We ran DFT-r2SCAN on an O atom (bonded to 2 Ga and 1 Zn; 3.84 Å from the defect) at interstitial H (charge -1; as a hydroxyl; nearest metals Zn at 2.5 Å, Zn at 2.5 Å, Zn at 3.3 Å, Zn at 3.4 Å and Zn at 3.6 Å) in amorphous gallium-zinc oxide (1:5 Ga:Zn) (remark: not checked against measurements; a learned potential made the glass; it may ionize in a larger cell; metals trap two of the electrons, and in HSE06 such forms are almost never as stable as charge +1; without the cell's charged background, about 0.2 eV higher per unit of positive charge; with the core hole its sign may differ) and found that its ΔEB(O 1s, initial state) with respect to the pristine-film O average is 0.08 eV and its initial-state O 1s core-level shift (CLS) from the same atom's binding energy in the pristine structure is -0.05 eV.

We ran DFT-r2SCAN on an O atom (bonded to 2 Ga and 2 Zn; 3.53 Å from the defect) at interstitial H (charge -1; as a hydroxyl; nearest metals Ga at 2.4 Å, Zn at 2.5 Å, In at 2.6 Å, Zn at 2.8 Å and Zn at 2.8 Å) in In-Ga-Zn oxide (amorphous, 1:3:2 metal atomic ratio) (remark: not checked against measurements; a learned potential made the glass; metals trap two of the electrons, and in HSE06 such forms are almost never as stable as charge +1; without the cell's charged background, about 0.2 eV higher per unit of positive charge; with the core hole its sign may differ) and found that its ΔEB(O 1s, initial state) with respect to the pristine-film O average is 0.59 eV and its initial-state O 1s core-level shift (CLS) from the same atom's binding energy in the pristine structure is 0.13 eV.

When an O atom (bonded to 2 Ga and 1 Zn; 2.98 Å from the defect) at an O vacancy holding two H (charge +2; as one H on metal and a hydroxyl; the missing O was bonded to 2 Ga and 1 Zn; nearest metals Ga at 1.9 Å, Ga at 1.9 Å, Ga at 3.5 Å, Zn at 3.8 Å and Ga at 3.8 Å) in amorphous gallium-zinc oxide (1:1 Ga:Zn) is calculated with DFT-r2SCAN (remark: not checked against measurements; a learned potential made the glass; includes a lasting rearrangement of the glass; without the cell's charged background, about 0.2 eV higher per unit of positive charge; with the core hole its sign may differ), the ΔEB(O 1s, initial state) with respect to the pristine-film O average is 0.39 eV and the initial-state O 1s core-level shift (CLS) from the same atom's binding energy in the pristine structure is 0.20 eV.

When an O atom (bonded to 1 In and 2 Ga; 3.52 Å from the defect) at an O vacancy (charge +2; the missing O was bonded to 1 In and 2 Ga; nearest metals Ga at 2.1 Å, In at 2.3 Å, Ga at 2.4 Å, Ga at 3.0 Å and In at 3.5 Å) in amorphous In-Ga oxide (In:Ga = 1:1) is calculated with DFT-r2SCAN (remark: not checked against measurements; a learned potential made the glass; without the cell's charged background, about 0.2 eV higher per unit of positive charge; with the core hole its sign may differ), the ΔEB(O 1s, initial state) with respect to the pristine-film O average is 0.14 eV and the initial-state O 1s core-level shift (CLS) from the same atom's binding energy in the pristine structure is 0.15 eV.

We ran DFT-r2SCAN on an O atom (bonded to 3 Ga; 3.00 Å from the defect) at an O vacancy (charge +2; the missing O was bonded to 3 Ga; nearest metals Ga at 1.7 Å, Ga at 2.1 Å, Ga at 2.2 Å, Ga at 2.5 Å and Ga at 3.3 Å) in amorphous indium-gallium oxide (1:5 In:Ga) (remark: not checked against measurements; a learned potential made the glass; without the cell's charged background, about 0.2 eV higher per unit of positive charge; with the core hole its sign may differ) and found that its ΔEB(O 1s, initial state) with respect to the pristine-film O average is 0.56 eV and its initial-state O 1s core-level shift (CLS) from the same atom's binding energy in the pristine structure is 0.37 eV.

We ran DFT-r2SCAN on an O atom (bonded to 3 In and 1 Zn; 3.43 Å from the defect) at an O vacancy holding one H (charge +1; as H on metal; the missing O was bonded to 3 In; nearest metals In at 2.0 Å, In at 2.0 Å, In at 2.2 Å, Zn at 3.3 Å and In at 3.6 Å) in amorphous In-Zn oxide (In:Zn = 5:1) (remark: not checked against measurements; a learned potential made the glass; without the cell's charged background, about 0.2 eV higher per unit of positive charge; with the core hole its sign may differ) and found that its ΔEB(O 1s, initial state) with respect to the pristine-film O average is 0.07 eV and its initial-state O 1s core-level shift (CLS) from the same atom's binding energy in the pristine structure is 0.08 eV.

We ran DFT-r2SCAN on an O atom (bonded to 3 In; 2.84 Å from the defect) at an O vacancy (charge 0; the missing O was bonded to 4 In; nearest metals In at 1.6 Å, In at 1.9 Å, In at 2.0 Å, In at 2.7 Å and In at 3.6 Å) in In-Ga-Zn oxide (amorphous, 4:1:1 metal atomic ratio) (remark: not checked against measurements; a learned potential made the glass; with the core hole its sign may differ) and found that its ΔEB(O 1s, initial state) with respect to the pristine-film O average is 0.06 eV and its initial-state O 1s core-level shift (CLS) from the same atom's binding energy in the pristine structure is 0.25 eV.

We ran DFT-r2SCAN on an O atom (bonded to 3 In and 1 Zn; 3.17 Å from the defect) at interstitial H (charge +1; as a hydroxyl; nearest metals In at 2.6 Å, Zn at 2.6 Å, In at 2.7 Å, In at 2.7 Å and In at 3.0 Å) in amorphous indium-zinc oxide (2:1 In:Zn) (remark: not checked against measurements; a learned potential made the glass; includes a lasting rearrangement of the glass; without the cell's charged background, about 0.2 eV higher per unit of positive charge; with the core hole its sign may differ) and found that its ΔEB(O 1s, initial state) with respect to the pristine-film O average is 0.29 eV and its initial-state O 1s core-level shift (CLS) from the same atom's binding energy in the pristine structure is -0.21 eV.

We ran DFT-r2SCAN on an O atom (bonded to 2 Ga; 2.53 Å from the defect) at an O vacancy (charge 0; the missing O was bonded to 3 Ga; nearest metals Ga at 1.6 Å, Ga at 1.6 Å, Ga at 2.9 Å, Zn at 3.7 Å and Ga at 3.7 Å) in amorphous gallium-zinc oxide (5:1 Ga:Zn) (remark: not checked against measurements; a learned potential made the glass; with the core hole its sign may differ) and found that its ΔEB(O 1s, initial state) with respect to the pristine-film O average is -1.39 eV and its initial-state O 1s core-level shift (CLS) from the same atom's binding energy in the pristine structure is -0.41 eV.

When an O atom (bonded to 3 Ga; 3.05 Å from the defect) at an O vacancy holding two H (charge +2; as one H on metal and a hydroxyl; the missing O was bonded to 3 Ga; nearest metals Ga at 1.8 Å, Ga at 1.9 Å, Ga at 2.3 Å, Ga at 3.0 Å and Ga at 3.7 Å) in Ga2O3 with an amorphous structure is calculated with DFT-r2SCAN (remark: not checked against measurements; a learned potential made the glass; without the cell's charged background, about 0.2 eV higher per unit of positive charge; with the core hole its sign may differ), the ΔEB(O 1s, initial state) with respect to the pristine-film O average is 0.88 eV and the initial-state O 1s core-level shift (CLS) from the same atom's binding energy in the pristine structure is 0.27 eV.

When an O atom (bonded to 3 In; 3.24 Å from the defect) at interstitial H (charge +1; as a hydroxyl; nearest metals In at 2.3 Å, In at 2.5 Å, In at 2.6 Å, Zn at 2.7 Å and In at 2.8 Å) in In-Ga-Zn oxide (amorphous, 3:2:1 metal atomic ratio) is calculated with DFT-r2SCAN (remark: not checked against measurements; a learned potential made the glass; without the cell's charged background, about 0.2 eV higher per unit of positive charge; with the core hole its sign may differ), the ΔEB(O 1s, initial state) with respect to the pristine-film O average is -0.30 eV and the initial-state O 1s core-level shift (CLS) from the same atom's binding energy in the pristine structure is 0.15 eV.

When an O atom (bonded to 2 In and 2 Zn; 3.22 Å from the defect) at an O vacancy with one H 2.1 Å away (charge -1; as H on metal; the missing O was bonded to 2 In and 2 Zn; the metals nearest to the vacant site are In at 1.4 Å, Zn at 2.2 Å, Zn at 2.6 Å, Zn at 2.7 Å and In at 2.7 Å) in In-Ga-Zn oxide (amorphous, 5:1:6 metal atomic ratio) is calculated with DFT-r2SCAN (remark: not checked against measurements; a learned potential made the glass; the structure isn't a minimum in HSE06; it may ionize in a larger cell; metals trap two of the electrons, and in HSE06 such forms are almost never as stable as charge +1; without the cell's charged background, about 0.2 eV higher per unit of positive charge; with the core hole its sign may differ), the ΔEB(O 1s, initial state) with respect to the pristine-film O average is 0.23 eV and the initial-state O 1s core-level shift (CLS) from the same atom's binding energy in the pristine structure is 0.03 eV.

We ran DFT-r2SCAN on an O atom (bonded to 2 In and 2 Zn; 3.26 Å from the defect) at an O vacancy with one H 3.5 Å away (charge -1; as H on metal; the missing O was bonded to 3 In and 1 Zn; the metals nearest to the vacant site are Zn at 1.5 Å, Zn at 1.7 Å, Zn at 1.8 Å, Zn at 2.4 Å and Zn at 3.2 Å) in InGaZnO4 with an amorphous structure (remark: not checked against measurements; a learned potential made the glass; metals trap two of the electrons, and in HSE06 such forms are almost never as stable as charge +1; includes a lasting rearrangement of the glass; without the cell's charged background, about 0.2 eV higher per unit of positive charge; with the core hole its sign may differ) and found that its ΔEB(O 1s, initial state) with respect to the pristine-film O average is -0.32 eV and its initial-state O 1s core-level shift (CLS) from the same atom's binding energy in the pristine structure is -0.23 eV.

When an O atom (bonded to 3 In and 1 Zn; 3.19 Å from the defect) at an O vacancy (charge 0; the missing O was bonded to 2 In and 2 Ga; nearest metals Ga at 1.7 Å, In at 1.9 Å, Ga at 2.6 Å, In at 2.7 Å and Ga at 3.6 Å) in In-Ga-Zn oxide (amorphous, 2:3:1 metal atomic ratio) is calculated with DFT-r2SCAN (remark: not checked against measurements; a learned potential made the glass; with the core hole its sign may differ), the ΔEB(O 1s, initial state) with respect to the pristine-film O average is -0.24 eV and the initial-state O 1s core-level shift (CLS) from the same atom's binding energy in the pristine structure is -0.06 eV.

When an O atom (bonded to 2 In and 2 Zn; 2.59 Å from the defect) at interstitial H (charge -1; as a hydroxyl; nearest metals Zn at 2.5 Å, In at 2.5 Å, Zn at 2.5 Å, Zn at 2.6 Å and In at 2.7 Å) in In-Ga-Zn oxide (amorphous, 2:1:3 metal atomic ratio) is calculated with DFT-r2SCAN (remark: not checked against measurements; a learned potential made the glass; it may ionize in a larger cell; metals trap two of the electrons, and in HSE06 such forms are almost never as stable as charge +1; without the cell's charged background, about 0.2 eV higher per unit of positive charge; with the core hole its sign may differ), the ΔEB(O 1s, initial state) with respect to the pristine-film O average is -0.13 eV and the initial-state O 1s core-level shift (CLS) from the same atom's binding energy in the pristine structure is 0.09 eV.

We ran DFT-r2SCAN on an O atom (bonded to 5 Zn; to 4 Zn without the defect; 3.09 Å from the defect) at an O vacancy with one H 2.5 Å away (charge -1; as H on metal; the missing O was bonded to 1 Ga and 2 Zn; the metals nearest to the vacant site are Zn at 1.3 Å, Ga at 1.7 Å, Ga at 2.8 Å, Zn at 2.9 Å and Zn at 3.4 Å) in amorphous In-Ga-Zn oxide (In:Ga:Zn = 1:3:6) (remark: not checked against measurements; a learned potential made the glass; metals trap two of the electrons, and in HSE06 such forms are almost never as stable as charge +1; without the cell's charged background, about 0.2 eV higher per unit of positive charge; with the core hole its sign may differ) and found that its ΔEB(O 1s, initial state) with respect to the pristine-film O average is -0.20 eV and its initial-state O 1s core-level shift (CLS) from the same atom's binding energy in the pristine structure is -0.11 eV.